DFT results

Task: estimate the MACE-MPA-0+D3(BJ) (machine-learned potential) result for NaIrS2 in R-3m, no. 166.
Answer: shear modulus (Hill average) 44.81 GPa, Young's modulus (Hill average) 113.2 GPa, elastic constant C11 209.3 GPa, elastic constant C12 66.92 GPa, elastic constant C13 45.24 GPa and elastic constant C33 76.73 GPa

Q: What does Stillinger-Weber (force field) give for HgZnCd2SSe3 in Cm, no. 8?
A: The shear modulus (Hill average) is 29.27 GPa, the Young's modulus (Hill average) is 75.48 GPa, the highest zone-centre vibration of the computed cell is 407.5 cm⁻¹, the energy of mixing from HgZn3SSe3 and HgCd3SSe3 in the Cm structure is 4.971 meV/atom, the Poisson's ratio (Hill average) is 0.289 and the longitudinal speed of sound in a polycrystal is 4.014 km/s.

Task: estimate the PET-OMat-S (machine-learned potential) result for Ba3SrN4Cl2 in P1.
Answer: shear modulus (Hill average) 19.01 GPa, Young's modulus (Hill average) 48.22 GPa, Poisson's ratio (Hill average) 0.268, longitudinal speed of sound in a polycrystal 3.685 km/s, transverse speed of sound in a polycrystal 2.074 km/s and elastic Debye temperature 239.7 K

Q: What does PET-OMat-S (machine-learned potential) give for HfNiCuIn in F-43m?
A: The shear modulus (Hill average) is 50.65 GPa, the Young's modulus (Hill average) is 134.8 GPa, the elastic constant C11 is 170.3 GPa, the elastic constant C12 is 113.6 GPa, the elastic constant C44 is 74.74 GPa and the Poisson's ratio (Hill average) is 0.331.

Q: What does MACE-MPA-0 (machine-learned potential) give for SrGaSi in Pmmm, no. 47?
A: The shear modulus (Hill average) is 36.75 GPa, the Young's modulus (Hill average) is 89.23 GPa, the Poisson's ratio (Hill average) is 0.214, the longitudinal speed of sound in a polycrystal is 4.865 km/s, the transverse speed of sound in a polycrystal is 2.934 km/s and the elastic Debye temperature is 334.6 K.

Q: What does PET-OMAD-S (machine-learned potential) give for Ca2N2Cl in C2/c, no. 15?
A: The shear modulus (Hill average) is 24.65 GPa, the Young's modulus (Hill average) is 63.80 GPa, the Poisson's ratio (Hill average) is 0.294, the longitudinal speed of sound in a polycrystal is 5.405 km/s, the transverse speed of sound in a polycrystal is 2.919 km/s and the elastic Debye temperature is 381.1 K.

Q: What does DFT-PBEsol give for CsNaLiAs in R3m, no. 160?
A: The shear modulus (Hill average) is 6.70 GPa, the Young's modulus (Hill average) is 17.41 GPa, the elastic constant C11 is 39.04 GPa, the elastic constant C12 is 8.15 GPa, the elastic constant C13 is 5.52 GPa and the elastic constant C33 is 20.28 GPa.

Q: What does PET-MAD-S 1.6 (machine-learned potential) give for Ti2ZnGe in P4/mmm, no. 123?
A: The shear modulus (Hill average) is 55.64 GPa, the Young's modulus (Hill average) is 145.1 GPa, the elastic constant C11 is 163.8 GPa, the elastic constant C12 is 96.52 GPa, the elastic constant C13 is 95.53 GPa and the elastic constant C33 is 210.6 GPa.